Computed values

| Crystal | Space group | Method | Remark | ε(0) |
|---|---|---|---|---|
| Ga3SnCN3 | Pm | r²SCAN | doubtful | 11 |
| Ag2CdI4 | P-42m | r2SCAN+D3(BJ)-ATM | - | 7 |